formula & space group & system & method & remark & result \\
\hline
CaGa$_{2}$GeN$_{4}$ & I-42m & ISPIN = 1 & DFT (r2SCAN) & - & enthalpy of formation -0.6 eV/atom \\
KNaAg$_{2}$(NO$_{3}$)$_{2}$F$_{2}$ & Imm2 & (011) face & DFT (r2SCAN) & perhaps lowered by a distortion & specific surface energy 0.2 J/m² \\
Nb$_{2}$Se & C2/m & - & DFT (r2SCAN) & - & bulk modulus 128 GPa \\
Zn2Al2PN5 & P1 & - & r²SCAN+rVV10 & - & calculated minimum direct band gap 3.80 eV \\
Sc$_{2}$Ti$_{3}$N$_{6}$ & C2/m & - & DFT (r2SCAN) & - & mean atomic volume 11 Å³/atom \\
AgGa$_{4}$P$_{3}$Se$_{2}$ & C2 & - & r²SCAN+rVV10 & - & mean atomic volume 22 Å³/atom \\
wurtzite MgTe & P63mc & - & the relaxation of a second structure type (r²SCAN+rVV10) & - & E$_{g}$(rock salt) − E$_{g}$(starting phase) at the DFT level -2.17 eV; volume difference of the rock-salt polymorph relative to the original structure -22.2 % \\
ordered Ta$_{0.5}$Nb$_{0.5}$C & P6$_{3}$/mmc & - & DFT (r2SCAN) & - & enthalpy of formation -0.7 eV/atom \\